Formula  System  Functional  Remark  ¹⁷O quadrupolar coupling constant C_Q [MHz]  Electric field gradient asymmetry parameter
amorphous InGaZnO4  O atom (of a hydroxyl; neighbours Ga at 1.96 Å (which has 5 O), Zn at 2.15 Å (5 O), In at 2.63 Å (4 O); H at 0.965 Å; 0.97 Å from the defect) at interstitial H (charge -1; as a hydroxyl; nearest metals Ga at 2.5 Å, Zn at 2.7 Å, In at 3.0 Å, In at 3.2 Å and Zn at 3.6 Å)  LAK on r²SCAN geometries  such values missed their lab check; a learned potential made the glass; metals trap two of the electrons, and in HSE06 such forms are almost never as stable as charge +1; includes a lasting rearrangement of the glass  -7.77  0.56